DFT results

Ir5TiSc2B2 (P4/mbm) by r²SCAN => width of the hyperbolic range of photon energy 0.56 eV, chroma C* 0.0, lightness L* 76, redness a* 0.00, yellowness b* 0.0, least plasma energy over polarisations 0.86 eV
CdHgTeS (R3m) by r2SCAN+rVV10 => width of the hyperbolic range of photon energy 0.00 eV, chroma C* 2, lightness L* 62, redness a* -2, yellowness b* -1, share of sunlight that a flat surface absorbs 72 %
Bi3Y4Te (R-3m) by r²SCAN => width of the hyperbolic range of photon energy 0.00 eV, chroma C* 1, lightness L* 69.3, redness a* -1, yellowness b* 0.0, least plasma energy over polarisations 2.86 eV
MoMgSc (P4/nmm) by r²SCAN => width of the hyperbolic range of photon energy 0.00 eV, chroma C* 1, lightness L* 81, redness a* -1, yellowness b* 1, least plasma energy over polarisations 2.75 eV
Al3ZnZr2 (R-3m) by r2SCAN+rVV10 => width of the hyperbolic range of photon energy 0.00 eV, chroma C* 2, lightness L* 79, redness a* 1, yellowness b* 2, least plasma energy over polarisations 2.72 eV
InHf3N (Cmcm) by r²SCAN => width of the hyperbolic range of photon energy 0.00 eV, chroma C* 4, lightness L* 75.8, redness a* -1, yellowness b* 4, least plasma energy over polarisations 2.33 eV
SnTi6Sb (Pm-3) by r²SCAN => width of the hyperbolic range of photon energy 0.00 eV, chroma C* 6, lightness L* 78, redness a* 1, yellowness b* 6, least plasma energy over polarisations 2.75 eV
Fe2Co3Al (P-3m1) by r²SCAN => width of the hyperbolic range of photon energy 0.00 eV, chroma C* 2, lightness L* 80, redness a* 1, yellowness b* 2, least plasma energy over polarisations 4.91 eV
Ir2NiSr2 (Immm) by r²SCAN => width of the hyperbolic range of photon energy 0.56 eV, chroma C* 2, lightness L* 74.8, redness a* 2, yellowness b* 1, least plasma energy over polarisations 1.22 eV
ZnAg6Mg3 (P21/m) by r²SCAN => width of the hyperbolic range of photon energy 0.00 eV, chroma C* 7, lightness L* 87, redness a* 7, yellowness b* 1, least plasma energy over polarisations 6.41 eV
Y2SnSb (Cmcm) by r2SCAN+rVV10 => width of the hyperbolic range of photon energy 0.00 eV, chroma C* 3, lightness L* 71, redness a* 2, yellowness b* -2, least plasma energy over polarisations 2.03 eV
MoTa7 (P4/mmm) by r2SCAN+rVV10 => width of the hyperbolic range of photon energy 0.00 eV, chroma C* 3, lightness L* 73, redness a* 3, yellowness b* -1, least plasma energy over polarisations 6.64 eV
Sn2Co3S2 (R-3m) by r²SCAN => width of the hyperbolic range of photon energy 0.00 eV, chroma C* 1, lightness L* 71.5, redness a* 1, yellowness b* 0.0, share of sunlight that a flat surface absorbs 54 %
ReSc3O (R-3c) by r²SCAN => width of the hyperbolic range of photon energy 0.00 eV, chroma C* 7, lightness L* 78, redness a* 6, yellowness b* -3, least plasma energy over polarisations 2.93 eV
Pd7Se2 (P21/c) by r²SCAN => width of the hyperbolic range of photon energy 0.00 eV, chroma C* 3, lightness L* 76, redness a* 1, yellowness b* 3, least plasma energy over polarisations 2.24 eV
BiBaSb (P21/m) by r²SCAN => width of the hyperbolic range of photon energy 0.00 eV, chroma C* 3, lightness L* 76, redness a* 0.00, yellowness b* 3, share of sunlight that a flat surface absorbs 50 %
Cu7Ge (Fm-3m) by r²SCAN => width of the hyperbolic range of photon energy 0.00 eV, chroma C* 3, lightness L* 86, redness a* 2, yellowness b* 3, least plasma energy over polarisations 6.26 eV
NbMoC (Fdd2) by r2SCAN+rVV10 => width of the hyperbolic range of photon energy 0.00 eV, chroma C* 1, lightness L* 78, redness a* 1, yellowness b* 1, least plasma energy over polarisations 3.49 eV
Mn2MoB4 (Immm) by r²SCAN => width of the hyperbolic range of photon energy 0.00 eV, chroma C* 2, lightness L* 78, redness a* 0.00, yellowness b* 2, least plasma energy over polarisations 4.20 eV
AlGaMn (P4/nmm) by r²SCAN => width of the hyperbolic range of photon energy 0.00 eV, chroma C* 2, lightness L* 76, redness a* 1, yellowness b* -2, least plasma energy over polarisations 3.02 eV
TiSe5 (Cmcm) by r²SCAN => width of the hyperbolic range of photon energy 0.00 eV, chroma C* 11, lightness L* 73, redness a* 2, yellowness b* 10, share of sunlight that a flat surface absorbs 53 %
Sc2Te (Pnma) by r2SCAN+rVV10 => width of the hyperbolic range of photon energy 0.00 eV, chroma C* 8, lightness L* 69, redness a* 2, yellowness b* 8, least plasma energy over polarisations 1.09 eV
Zr3Sc2N4 (C2/m) by r²SCAN => width of the hyperbolic range of photon energy 0.00 eV, chroma C* 7, lightness L* 80, redness a* -3, yellowness b* 7, least plasma energy over polarisations 3.08 eV
Pd2Pr3Ge3 (Cmcm) by r²SCAN => width of the hyperbolic range of photon energy 0.00 eV, chroma C* 7, lightness L* 71, redness a* 2, yellowness b* 6, least plasma energy over polarisations 1.24 eV